First-principles data

W2MoReS8 in Imm2 by r²SCAN+rVV10 → lattice constant a 3.163 Å, lattice constant b 24.88 Å, lattice constant c 5.506 Å
Al7P6As in R3m, neutral Al vacancy (site 2 of 7), 56-atom cell, from the pure elements by r²SCAN → defect formation energy 5.1 eV
InAl₄As₄Sb in R3m by r²SCAN → energy of formation -0.5 eV per atom
Cu₇GaSi₂ in I4/mmm by LDA → density of states within about 0.2 eV of the Fermi level 0.285 states/eV per atom
K2PdF6 in P-3m1, Cu substituting for Pd, 1 in 6 by HSE06 → theoretical gap between filled and empty levels 1.163 eV, net spin moment of the cell 1 μB, largest spin moment on one atom 0.547 μB
Pd4NiAl5 in P4/mmm, Ge substituting for Al (site 1 of 3), 1 in 20 by r²SCAN → substitution energy 1.7 eV
TaNbSi(110) in Fmmm, 8.8 Å thick by HISS+SOC → theoretical band gap 0.0 eV
Au₇AgIn₆Sn₂ in Pmm2, neutral silver-on-tin antisite (AgSn) (next to 2 Ag and 5 Au), 32-atom supercell, elemental reference states by r²SCAN (remark: doubtful) → defect formation energy 0.2 eV
BaRh₂In in R3̄m by mBEEF → density of states within about 0.4 eV of the Fermi level 0.686 states/eV per atom
CaZn₃Al in I4mm, indium at the zinc position (InZn) (4-fold site), substituted fraction x = 1/15 by PBEsol → substitution energy -0.1 eV
TaCo₇ in Fm3̄m, neutral vacant tantalum site (VTa), Ta-rich limit, 32-atom supercell by r²SCAN → defect formation energy 1.4 eV
Zr₆NbC₇ in R3̄m, manganese at the zirconium position (MnZr) (site 1 of 3), substituted fraction x = 1/18 by r²SCAN → density of states within about 0.4 eV of the Fermi level 0.198 states/eV per atom, spin polarisation near the Fermi level 1.46 %, net spin moment of the cell 2.798 μB, largest spin moment on one atom 3.015 μB
Ru2CoNi3Al6 in P3m1, neutral Ni vacancy (site 1 of 3), 36-atom cell, from the pure elements by MACE-MPA-0 (machine-learned potential) → defect formation energy 1.0 eV
SnSb₂Te₄ in R3̄m, manganese at the tin position (MnSn), substituted fraction x = 1/4 by r²SCAN+rVV10 → theoretical widest gap near the Fermi level 0.509 eV, theoretical gap between filled and empty levels 0.509 eV
VO₂ (vanadium(IV) oxide) in Cmcm, (110) face, 14.0 Å thick by r²SCAN → surface energy 1.1 J/m²
La₂MnGaO₆ in R3̄ by r²SCAN+rVV10 → net moment 0.4 μB per atom
Pd₂Ge(101) in I4/mmm, 13.3 Å thick by HSE06 → density of states within about 0.2 eV of the Fermi level 0.225 states/eV per atom
Ba2MnO4 in I4/mmm, (001) surface, 13.1 Å film by vdW-DF-cx (remark: not the ground state) → density of states within about 0.2 eV of the Fermi level 0.206 states/eV per atom, spin polarisation near the Fermi level 99.84 %, largest spin moment on one atom 2.581 μB
SrNiSnGe₂ in I4mm by r²SCAN → density of states within about 0.4 eV of the Fermi level 0.353 states/eV per atom
BaY₂O₂(101) in I4/mmm, 7.7 Å thick by r²SCAN+rVV10 → work function 2.6 eV
CaCu₂Al, (112̄0) thin film, ~10 Å thick, outermost Al replaced by Si by PBEsol → theoretical band gap 0.0 eV
WAlGe in I4mm by HSE06 (remark: doubtful: it includes the strain energy of another functional's geometry) → energy of mixing from WGe2 and WAl2 in the I4/mmm structure -103.3 meV/atom
ilmenite-type magnesium metagermanate, ruthenium at the germanium position (RuGe), substituted fraction x = 1/8 by r²SCAN → lattice constant a 4.976 Å, lattice constant c 13.73 Å, mean distance from the doped site to its 6 nearest neighbours 1.992 Å, change in volume per atom 1.286 %
GeBrAt in P3m1, iodine at the astatine position (IAt), substituted fraction x = 1/9 by HSE06 → theoretical widest gap near the Fermi level 2.427 eV, theoretical gap between filled and empty levels 2.427 eV